SiO$_{2}$ on (11$\bar{2}$0) 4H-SiC, Si atom (bonded to 4 O at 1.61 to 1.62 Å; 3.6 Å from the defect's centre; 3.3 Å into the amorphous SiO2 from the other interface) at interstitial C (charge 0; 4.7 Å into the amorphous SiO2 from the interface) in a stack by HSE (remark: one small model of the interface) -> ground-state intrinsic atomic orbital (IAO) charge on the silicon atom 1.84 e